DFT results

## polar o-ZrO2 with 6.25% of the cations replaced by Ba and 3.12% of the O sites left vacant as compensation, lattice-matched to the polar phase's (111) plane under -2% biaxial strain, own minimum-energy orientation, cation disorder from a single Zr30Ba2O62 SQS
HSE06 on r2SCAN+rVV10 geometries results
remark: not checked against measurements
energy referenced to the polar Pca21 film: 0.0 meV per formula unit

## antipolar Pbca phase of HfO2 with La substituted on 6.25% of the cation sites and 1.56% of the O sites vacant for charge compensation, lattice-matched to the polar phase's (001) plane under +2% biaxial strain, own minimum-energy orientation, cation disorder from a single Hf30La2O63 SQS
r2SCAN results
remark: not checked against measurements
energy referenced to the polar Pca21 film: -14.0 meV per formula unit

## antipolar Pbca phase of HfO2 with Er substituted on 6.25% of the cation sites and 1.56% of the O sites vacant for charge compensation, lattice-matched to the polar phase's (111) plane under 0% biaxial strain, own minimum-energy orientation, cation disorder from a single Hf30Er2O63 SQS
r2SCAN results
remark: not checked against measurements
energy referenced to the polar Pca21 film: -12.7 meV per formula unit

## polar orthorhombic (Pca21) Hf0.5Zr0.5O2 with Y on 6.25% of the cation sites and Ta on 6.25% of the cation sites, clamped to the polar phase's (001) plane at 0% biaxial strain, in its own lowest orientation, one quasi-random Hf14Zr14Y2Ta2O64 cell
HSE06 on r2SCAN+rVV10 geometries results
remark: not checked against measurements
energy referenced to the polar Pca21 film: 0.0 meV per formula unit

## Sn-substituted ZrO2 (monoclinic, P21/c) with a Sn cation fraction of 6.25%, lattice-matched to the polar phase's (001) plane under +2% biaxial strain, own minimum-energy orientation, cation disorder from a single Zr30Sn2O64 SQS
HSE06 on r2SCAN+rVV10 geometries results
remark: not checked against measurements
energy referenced to the polar Pca21 film: -88.9 meV per formula unit

## P21/c Hf0.5Zr0.5O2, lattice-matched to the polar phase's (011) plane under -1% biaxial strain, own minimum-energy orientation, cation disorder from a single Hf16Zr16O64 SQS
LDA results
remark: not checked against measurements
energy referenced to the polar Pca21 film: 21.2 meV per formula unit

## antipolar Pbca phase of HfO2 with Ba substituted on 6.25% of the cation sites and 3.12% of the O sites vacant for charge compensation, lattice-matched to the polar phase's (111) plane under -2% biaxial strain, own minimum-energy orientation, cation disorder from a single Hf30Ba2O62 SQS
r2SCAN results
remark: not checked against measurements
energy referenced to the polar Pca21 film: -36.9 meV per formula unit

## monoclinic (P21/c) Hf0.5Zr0.5O2 with Ti on 12.5% of the cation sites, clamped to the polar phase's (111) plane at -2% biaxial strain, in its own lowest orientation, one quasi-random Hf14Zr14Ti4O64 cell
r2SCAN results
remark: not checked against measurements; the monoclinic phase is strongly distorted
energy referenced to the polar Pca21 film: -24.9 meV per formula unit

## tetragonal (P42/nmc) Hf0.5Zr0.5O2 with Sc on 12.5% of the cation sites and compensating vacancies on 3.12% of the O sites, clamped to the polar phase's (001) plane at 0% biaxial strain, in its own lowest orientation, one quasi-random Hf14Zr14Sc4O62 cell
r2SCAN+rVV10 results
remark: this method missed its lab check
energy referenced to the polar Pca21 film: 12.4 meV per formula unit

## tetragonal-phase ZrO2 with space group P42/nmc, epitaxial constraint: polar phase (101), biaxial strain +3%, orientation chosen by lowest energy for this phase
r2SCAN results
remark: the same calculation in r2SCAN+rVV10 missed its lab check; the tetragonal cell is distorted, and is tetragonal only on average
energy referenced to the polar Pca21 film: 0.2 meV per formula unit

## Y-doped tetragonal (P42/nmc) Hf0.5Zr0.5O2 with Y on 12.5% of cation sites and compensating vacancies on 3.12% of O sites, lattice-matched to the polar phase's (111) plane under -2% biaxial strain, own minimum-energy orientation, cation disorder from a single Hf14Zr14Y4O62 SQS
r2SCAN results
remark: the same calculation in r2SCAN+rVV10 missed its lab check
energy referenced to the polar Pca21 film: -16.7 meV per formula unit

## antipolar orthorhombic (Pbca) ZrO2 with La on 6.25% of the cation sites and compensating vacancies on 1.56% of the O sites, clamped to the polar phase's (001) plane at 0% biaxial strain, in its own lowest orientation, one quasi-random Zr30La2O63 cell
LDA results
remark: not checked against measurements
energy referenced to the polar Pca21 film: -5.4 meV per formula unit

## polar o-HfO2 with 6.25% of the cations replaced by In and 1.56% of the O sites left vacant as compensation, lattice-matched to the polar phase's (001) plane under +2% biaxial strain, own minimum-energy orientation, cation disorder from a single Hf30In2O63 SQS
r2SCAN results
remark: not checked against measurements
energy referenced to the polar Pca21 film: -14.8 meV per formula unit

## Y-doped tetragonal (P42/nmc) HfO2 with Y on 12.5% of cation sites and compensating vacancies on 3.12% of O sites, lattice-matched to the polar phase's (111) plane under -2% biaxial strain, own minimum-energy orientation, cation disorder from a single Hf28Y4O62 SQS
PBEsol results
remark: the same calculation in r2SCAN+rVV10 missed its lab check; the tetragonal cell is distorted, and is tetragonal only on average
energy referenced to the polar Pca21 film: -19.1 meV per formula unit

## N:HfO2 (antipolar Pbca, N on 3.12% of anion sites, compensating V_O on 1.56% of O sites), epitaxially matched to polar-phase (001) at 0% in-plane biaxial strain, oriented to minimize its own energy, Hf32O61N2 cell
PBEsol results
remark: not checked against measurements
energy referenced to the polar Pca21 film: -12.4 meV per formula unit

## antipolar orthorhombic (Pbca) HfO2 with Ti on 12.5% of the cation sites, clamped to the polar phase's (111) plane at +2% biaxial strain, in its own lowest orientation, one quasi-random Hf28Ti4O64 cell
PBEsol results
remark: not checked against measurements
energy referenced to the polar Pca21 film: 5.1 meV per formula unit

## antipolar orthorhombic (Pbca) HfO2 with Nd on 6.25% of the cation sites and compensating vacancies on 1.56% of the O sites, clamped to the polar phase's (001) plane at 0% biaxial strain, in its own lowest orientation, one quasi-random Hf30Nd2O63 cell
PBEsol results
remark: not checked against measurements
energy referenced to the polar Pca21 film: -10.9 meV per formula unit

## antipolar Pbca phase of ZrO2 with In substituted on 6.25% of the cation sites and 1.56% of the O sites vacant for charge compensation, lattice-matched to the polar phase's (001) plane under +2% biaxial strain, own minimum-energy orientation, cation disorder from a single Zr30In2O63 SQS
r2SCAN+rVV10 results
remark: not checked against measurements
energy referenced to the polar Pca21 film: -19.7 meV per formula unit

## polar o-Hf0.5Zr0.5O2 with 3.12% of the cations replaced by Ba and 1.56% of the O sites left vacant as compensation, lattice-matched to the polar phase's (001) plane under -3% biaxial strain, own minimum-energy orientation, cation disorder from a single Zr16Hf15BaO63 SQS
PBEsol results
remark: not checked against measurements
energy referenced to the polar Pca21 film: -58.4 meV per formula unit

## polar orthorhombic (Pca21) ZrO2 with Gd on 12.5% of the cation sites and compensating vacancies on 3.12% of the O sites, clamped to the polar phase's (111) plane at 0% biaxial strain, in its own lowest orientation, one quasi-random Zr28Gd4O62 cell
HSE06 on r2SCAN+rVV10 geometries results
remark: not checked against measurements; a more distorted form of the stress-free polar phase is lower
energy referenced to the polar Pca21 film: 0.0 meV per formula unit

## tetragonal (P42/nmc) ZrO2 with Ga on 6.25% of the cation sites and compensating vacancies on 1.56% of the O sites, clamped to the polar phase's (111) plane at +2% biaxial strain, in its own lowest orientation, one quasi-random Zr30Ga2O63 cell
r2SCAN results
remark: the same calculation in r2SCAN+rVV10 missed its lab check; the tetragonal cell is distorted, and is tetragonal only on average
energy referenced to the polar Pca21 film: -1.2 meV per formula unit

## O-deficient monoclinic ZrO2 (P21/c) with 1.56% of O sites vacant and uncompensated, epitaxially matched to polar-phase (001) at 0% in-plane biaxial strain, oriented to minimize its own energy, Zr32O63 cell
r2SCAN results
remark: not checked against measurements
energy referenced to the polar Pca21 film: -38.4 meV per formula unit

## tetragonal (P42/nmc) ZrO2 with Zn on 3.12% of the cation sites and compensating vacancies on 1.56% of the O sites, clamped to the polar phase's (111) plane at 0% biaxial strain, in its own lowest orientation, one quasi-random Zr31ZnO63 cell
r2SCAN+rVV10 results
remark: this method missed its lab check
energy referenced to the polar Pca21 film: 13.2 meV per formula unit

## tetragonal (P42/nmc) Hf0.5Zr0.5O2 with uncompensated O vacancies on 1.56% of the O sites, lattice-matched to the polar phase's (111) plane under -2% biaxial strain, own minimum-energy orientation, cation disorder from a single Hf16Zr16O63 SQS
r2SCAN+rVV10 results
remark: this method missed its lab check; the tetragonal cell is distorted, and is tetragonal only on average
energy referenced to the polar Pca21 film: 27.6 meV per formula unit